Simulation summary

[r²SCAN, with independent particles] SiB4As3 (space group P-43m): optical constant k of the film at 193 nm = 3.61, optical constant n of the film at a wavelength of 193 nm = 2.71, thickness giving an optical density (OD) of 3 at a wavelength of 193 nm = 28 nm
[r²SCAN with the coupling to phonons] tetragonal Sc3Rh4Al (space group P4/nmm): electronic heat capacity coefficient calculated with r2SCAN, after any correction for spin-orbit interaction = 4.76 mJ/(mol K²)
[r2SCAN] K3NaGa4O8 (space group Pca21): net magnetization = 0.00 Bohr magnetons per atom
[r²SCAN+rVV10] NH4K6Na4Tl4Be6AlF30 (space group Cm): net magnetization = 0.00 Bohr magnetons per atom
[r2SCAN] trigonal ZnAl4P4S (space group P3m1): formation energy per atom = -0.78 eV/atom
[HSE06+D3] monoclinic InGaTe2 (space group Pm): theoretical energy gap = 0.67 eV
[r2SCAN] Sc2GeTe (space group R-3m): ratio of the second-largest to the largest principal plasma energy = 1, solar-weighted absorptance of a planar surface = 56 %, visible light transmission (VLT) at 10 nm film thickness = 35 %, −ε1/ε2 at 532 nm = 0.00, R(532 nm) = 39 %, reflectance difference between polarizations at 532 nm = 8 points
[r2SCAN] tetragonal Hg2GeTe4 (space group I-4): D_calc = 6.95 g/cc, energy above the convex hull of competing phases = -11 meV/atom, cohesive energy (E_coh) = 2.13 eV/atom